Computed values

- bare TiSi2 (C54) (001), reaction MoCl5 → MoCl4* + Cl* at a full inhibitor layer of pyridine (bound by pyridine → C5H4N* + H*; 3.8 per nm²), less one molecule per cell,, 1.57 nm² slab cell, gas phase at 10 Pa: transition-state theory on rev-vdW-DF2//r2SCAN+rVV10 (remark: not checked against measurements; the inhibitors move aside, over an unknown barrier; the slab has a lower form; with estimated vibrations) Arrhenius activation energy for reaction from the adsorbed state (400 °C) 0.21 eV, decadic logarithm of the rate coefficient in s⁻¹ for reaction out of the adsorbed state at 400 °C 11.7, log10 of the reactive sticking probability at 400 °C 0.0
- Al(N(CH3)2)2Cp adsorbed on Al-terminated Al3Ta(110): rev-vdW-DF2 nearest-neighbor distance from adsorbate Al to surface Al 2.72 angstrom, shortest Al–Ta bond length between adsorbate and surface 2.84 angstrom, shortest N–Al bond length between adsorbate and surface 2.04 angstrom, d(Al–N) in the adsorbate 2.00 angstrom, r_max(C–N), adsorbate-internal bonds 1.48 angstrom, d(Al–C) in the adsorbate 2.17 angstrom
- AlN(0001), with NH2 on three in four of the top Al atoms and NH3 on the rest, surface N atom (bonded to 2 H, N and Al; donating 2 H bonds to N; level with the adsorbate-free surface's top heavy atom) beside reacted F2 (split into HF (with H from the slab, with no bond to the surface) and F (on Al)), coverage 1.00 per nm²: HSE06 ΔSCF on r2SCAN+rVV10 geometries (remark: its lab check passed, but had no case like this; the slab has an unscreened polarization field; the slab's own field lowers the top's lines by roughly 0.55 eV against the substrate's; other products may be lower) N 1s XPS binding energy referred to the vacuum level of the surface before adsorption and calibrated to a single measured peak 404.27 eV, ΔBE(N 1s) vs. the substrate peak 3.51 eV
- BF3(ads) on surface-fluorinated wurtzite-structure ZnO(10-10) with 11.9 F per 100 Å², coverage 0.75 × 10¹⁴ cm⁻², molecular state: rev-vdW-DF2//r2SCAN+rVV10 (remark: not checked against measurements; the surface is metastable, as it has a lower form) ΔE_ads (negative means binding) -0.78 eV
- O vacancy with added 2 H near the interface of amorphous SiO2 on amorphous InGaZnO4 (model 2), distance from interface 2 into the amorphous SiO2: 5.7 Å: TASK (remark: one site in one model; a metastable level in HSE06; the passivant doesn't stay bonded at the defect; includes a wider rearrangement of the stack; an unsure charge correction; the same calculation in HSE06 missed its lab check) ε(+4/+2) − E_VBM, a-InGaZnO4 2.10 eV
- a-SiO2 with an OH site density of 4.1 sites/nm², reaction O-H* + SiH(NMe2)3 → O-SiH(NMe2)2* + HNMe2 (SiH(NMe2)3 = tris(dimethylamino)silane), 1.45 nm² slab cell, gas phase at 10 Pa: transition-state theory on ωB97M-V//r2SCAN+rVV10 (remark: r2SCAN+rVV10 missed its lab check on sticking probabilities; one patch of a glass that a learned potential made; the slab has a lower form) base-10 logarithm of the per-site net rate in s⁻¹ at 150 °C, assuming no competing reactions 2.8, base-10 logarithm of the per-site net rate in s⁻¹ at 250 °C, assuming no competing reactions 1.7, base-10 logarithm of the per-site net rate in s⁻¹ at 350 °C, assuming no competing reactions 0.8, base-10 logarithm of the per-site net rate in s⁻¹ at 450 °C, assuming no competing reactions 0.3
- addition reaction RuO4 + NH3 → RuO3(NH2)(OH) in the gas phase: ωB97X-D3(BJ) Hirshfeld charge of Ru in the first reactant 1.07 e, length of the reacting H–N bond in the second reactant 1.01 angstrom, Mayer bond order of the reacting H-N bond in the second reactant 1.00
- wurtzite ZnO with Mg on 25% of the cation sites, stress-free, one quasi-random Zn36Mg12O48 cell: DFT (PBEsol) (remark: not checked against measurements) a-axis lattice constant 3.240 angstrom, unit-cell dimension along the c axis 5.189 angstrom